DFT results

When Nb13V2O15 [P4/mmm, no. 123] is calculated with r²SCAN, the theoretical band gap is 0.00 eV.